Simulation summary

Sr4Ca6(O2)(PO4)6 [P-1]
functional: r2SCAN meta-GGA
D$_{calc}$: 3.63 g/cm3
E$_{hull}$ (compound itself excluded from the hull): 1 meV/atom
crystal binding energy relative to isolated atoms: 5.80 eV/atom

Hf$_3$Ti$_5$Al [P-62c]
functional: r2SCAN meta-GGA
formation energy per atom: -0.1 eV/atom

matlockite-type SmOCl
functional: r2SCAN meta-GGA
remark: 4f moments left out
magnetic moment: 0.0 μB per atom

Sc$_3$Hf$_2$Ge$_3$ [P6$_3$/mcm], (10-10) slab
functional: r2SCAN meta-GGA
remark: on the Sc side of (10−10), next to Sc
r2SCAN CH$_4$(g) dissociative chemisorption barrier: 0.25 eV
energy barrier for CH$_4$ dissociation from the molecularly adsorbed state (r²SCAN): 0.46 eV
r2SCAN transition-state energy for CH$_4$ dissociation: 0.25 eV

Rb$_2$Ba$_2$SeS$_2$ [R-3m]
functional: HSE06 hybrid DFT
formation energy per atom: -1.7 eV/atom

tetragonal Mo$_2$B, (321) slab
functional: r2SCAN meta-GGA
E$_{surf}$: 3.3 J/m2

Cd$_2$SnS$_4$ [I-4], (001) slab
functional: r2SCAN+rVV10
ionization energy (IE) calculated with a semilocal XC functional: 6.12 eV
electron affinity (semilocal DFT): 4.28 eV

ThFeGaH$_2$ [P6$_3$/mmc]
functional: r2SCAN meta-GGA
D$_{calc}$: 9.03 g/cm3
crystal binding energy relative to isolated atoms: 4.03 eV/atom
N(E$_F$): 0.463 per eV per atom

ZnScInSnO$_6$ [R3], (01-15) slab
functional: r2SCAN meta-GGA
E$_{surf}$: 1.5 J/m2

Cs$_7$BaSiAs$_7$S$_{16}$ [P1]
functional: r2SCAN+rVV10
bulk modulus: 18 GPa

karrooite (MgTi2O5) [Cmcm]
functional: DFT (PBEsol)
magnetic moment: 0.0 μB per atom

C$_2$H$_6$ON$_2$ [P2$_1$/c]
functional: r2SCAN+rVV10
bulk modulus: 18 GPa

GaAlS$_2$ [R3m]
functional: r2SCAN+rVV10
formation energy per atom: -0.9 eV/atom

Mn$_3$Fe [Pmmm], (110) slab
functional: r2SCAN meta-GGA
work function Φ: 4.5 eV

Ta$_{12}$V$_4$InSe$_7$ [P4mm]
functional: r2SCAN+rVV10
magnetic moment: 0.0 μB per atom

HfTiO4 [C2], (11-1) surface
functional: r2SCAN meta-GGA
E$_{surf}$: 1.0 J/m2